{"formula": "BaKI2Br", "sg": "P4/mmm, #123", "case": "under 1.5 GPa", "xc": "LDA", "remark": "doubtful: it includes the strain energy of another functional's geometry", "relative enthalpy ΔH vs. the Pmmm polymorph [meV atom⁻¹]": 60.68}